Simulation summary

bulk diffusion of Zr in Rh by r2SCAN meta-GGA (remark: this method missed its lab check) => Zr_Rh–V_Rh pair migration barrier 1.81 eV